Q: What does r2SCAN+rVV10 give for BaPb2Cl6 (No. 162)?
A: The mean Ba Bader volume is 28.4 Å³, the mean Pb Bader volume is 24.1 Å³ and the mean Cl Bader volume is 36.9 Å³.

Q: What does DFT (r2SCAN) give for Ba2PtAuAl4 (No. 38)?
A: The mean Ba Bader volume is 29.3 Å³, the mean Pt Bader volume is 39.4 Å³, the mean Au Bader volume is 37.4 Å³ and the mean Al Bader volume is 16.0 Å³.

Q: What does DFT (r2SCAN) give for Mn2ZnC (No. 160)?
A: The mean Mn Bader volume is 10.4 Å³, the mean Zn Bader volume is 15.6 Å³ and the mean C Bader volume is 9.3 Å³.

Task: estimate the r2SCAN+U+rVV10 result for K2LiVBr6 (C2/m).
Answer: mean K Bader volume 22.7 Å³, mean Li Bader volume 3.7 Å³, mean V Bader volume 10.2 Å³ and mean Br Bader volume 37.3 Å³

Task: estimate the DFT (r2SCAN) result for LaPdSi3 (No. 107).
Answer: mean La Bader volume 20.8 Å³, mean Pd Bader volume 20.5 Å³ and mean Si Bader volume 16.9 Å³

Q: What does DFT (r2SCAN) give for Ti5VZn4 (No. 123)?
A: The mean Ti Bader volume is 12.3 Å³, the mean V Bader volume is 18.2 Å³ and the mean Zn Bader volume is 18.6 Å³.

Q: What does DFT (r2SCAN) give for CsCdPdF5 (Imma)?
A: The mean Cs Bader volume is 35.6 Å³, the mean Cd Bader volume is 14.3 Å³, the mean Pd Bader volume is 17.9 Å³ and the mean F Bader volume is 15.0 Å³.

Q: What does DFT (r2SCAN) give for MoPdPt (No. 62)?
A: The mean Mo Bader volume is 13.1 Å³, the mean Pd Bader volume is 14.7 Å³ and the mean Pt Bader volume is 17.1 Å³.

Task: estimate the DFT (r2SCAN) result for La2RhCuAs2O2 (P-4m2).
Answer: mean La Bader volume 19.7 Å³, mean Rh Bader volume 19.1 Å³, mean Cu Bader volume 13.4 Å³, mean As Bader volume 23.4 Å³ and mean O Bader volume 13.6 Å³

Task: estimate the DFT (r2SCAN) result for alpha-zinc pyrovanadate (No. 15).
Answer: mean Zn Bader volume 10.0 Å³, mean V Bader volume 7.4 Å³ and mean O Bader volume 15.7 Å³

Task: estimate the DFT (r2SCAN) result for La3Ir3Ga8 (No. 71).
Answer: mean La Bader volume 21.1 Å³, mean Ir Bader volume 22.0 Å³ and mean Ga Bader volume 17.7 Å³

Q: What does DFT (r2SCAN) give for Cu2AuAsS4 (No. 121)?
A: The mean Cu Bader volume is 13.4 Å³, the mean Au Bader volume is 23.7 Å³, the mean As Bader volume is 15.7 Å³ and the mean S Bader volume is 22.0 Å³.